{"compound": "MgLaGa", "space_group": "P31m, no. 157", "system": "La_Ga^{×} (next to 6 La and 3 Mg), relative to the pure elements, supercell of 27 atoms", "method": "DFT-r2SCAN", "E_f [eV]": 3.27}
{"compound": "GeS", "system": "S_Ge^{×} in a sheet, Ge-rich limit, 32-atom supercell", "method": "DFT-PBEsol", "remark": "doubtful: it includes the strain energy of another functional's geometry", "E_f [eV]": 2.06}
{"compound": "InAl2Sb3", "space_group": "Cm, no. 8", "system": "Al_In^{×}, relative to the pure elements, supercell of 30 atoms", "method": "PET-OMat-S+D3(BJ) (machine-learned potential)", "E_f [eV]": -0.04}
{"compound": "NbWS3Se", "space_group": "P3m1, no. 156", "system": "Va_S^{×} (site 3 of 3), relative to the pure elements, supercell of 24 atoms", "method": "PBE+D3(BJ)", "E_f [eV]": 2.88}
{"compound": "SnGe2Si3N8", "space_group": "C2, no. 5", "system": "Va_N^{×} (site 3 of 4), relative to the pure elements, supercell of 28 atoms", "method": "MACE-MPA-0 (machine-learned potential)", "E_f [eV]": 1.55}
{"compound": "Hf3MoC4", "space_group": "R-3m, no. 166", "system": "Va_C^{×} (next to 6 Hf), relative to the pure elements, supercell of 32 atoms", "method": "MACE-MPA-0 (machine-learned potential)", "E_f [eV]": 1.37}
{"compound": "SnGeSi", "space_group": "P3m1, no. 156", "system": "Va_Ge^{×} (next to 1 Ge and 3 Sn), relative to the pure elements, supercell of 24 atoms", "method": "MACE-MPA-0 (machine-learned potential)", "E_f [eV]": 0.93}
{"compound": "In2GaAlO6", "space_group": "P-6m2, no. 187", "system": "Va_O^{×} (next to 1 Ga and 3 In), relative to the pure elements, supercell of 30 atoms", "method": "DFT-PBEsol", "E_f [eV]": 4.48}
{"compound": "Ba2CaWO6", "space_group": "I4/m, no. 87", "system": "F_i^{×}, relative to the pure elements, supercell of 30 atoms", "method": "DFT-r2SCAN", "remark": "doubtful: it includes the strain energy of another functional's geometry", "E_f [eV]": -0.60}
{"compound": "PbGe7", "space_group": "Pmm2", "system": "neutral Li interstitial, 32-atom cell, Pb-rich", "method": "DFT (LDA)", "remark": "doubtful: it includes the strain energy of another functional's geometry", "E_f [eV]": -0.22}
{"compound": "Pt5S2Se8", "space_group": "P-3m1, no. 164", "system": "Pt_Se^{×} (site 2 of 4), relative to the pure elements, supercell of 45 atoms", "method": "DFT-r2SCAN", "remark": "doubtful: it includes the strain energy of another functional's geometry", "E_f [eV]": 0.66}
{"compound": "HfSn2S5Se", "space_group": "P3m1, no. 156", "system": "Sn_i^{×}, relative to the pure elements, supercell of 36 atoms", "method": "vdW-DF-cx", "remark": "doubtful: it includes the strain energy of another functional's geometry", "E_f [eV]": 0.23}